At the DFT-r2SCAN level, Hf6O [R-3] shows a quadrupole coupling size (O) of 0.070 MHz and a highest NQR line (O) of 0.021 MHz. At the DFT-r2SCAN level, Cr2 Ge3 Ti3 [No. 193] shows a log moment slope with log volume of 1.98 and a hydrostatic bulk modulus of 116 GPa. At the r2SCAN+rVV10 shifted to the HSE06 gap level, K3 Pr1 Te6 Y2 [No. 12] (remark: 4f levels left out) shows a computed onset above band gap of 0.87 eV, an onset of direct absorption at 10 per μm of 2.91 eV, a direct absorption at 589 nm of 0.00 per μm and an efficiency of an ideal solar cell 0.5 μm thick by direct absorption of 4.8 %. At the DFT-r2SCAN level, Ba1 Be2 Cl8 Mg1 [No. 148] shows an electron effective mass of 0.75 m_e.